Simulation summary

Task: estimate the r2SCAN+rVV10 result for ReO3-type ScF$_3$(110) on a cubic MgAl$_2$O$_4$(110) substrate.
Answer: work of separation 2.15 J/m², shortest distance across 1.89 Å and interface dipole 1.90 eV